When a germanium-on-aluminum substitution (GeAl) in ordered Ga0.75Al0.25P in I212121, No. 24 (1 out of 4) is calculated with DFT (r2SCAN), the a-axis lattice constant is 5.486 Å, the b-axis lattice constant is 5.491 Å, the c is 21.64 Å, the average bond length at the dopant site (4 nearest neighbors) is 2.392 Å and the ΔV_atom/V_atom is 0.187 %.

When a neutral O vacancy (site 1 of 4) in NaScAs2O7 in C2 (33-atom cell) is calculated with hybrid DFT (HSE06), the mean outward displacement of first-shell atoms from the defect site is -0.235 Å and the max. displacement of host atoms is 0.296 Å.

We ran DFT (r2SCAN) on a neutral tungsten vacancy defect (VW) in Co9Ta2W in P4/mmm, No. 123 (48-site supercell) and found that its density of states within about 0.4 eV of the Fermi energy is 0.936 states/eV per atom.

We ran DFT-PBEsol on an iridium-on-tantalum substitution (IrTa) in tantalum disilicide in P3212, No. 153 (1 out of 9) and found that its density of states within about 0.4 eV of the Fermi energy is 0.279 states/eV per atom.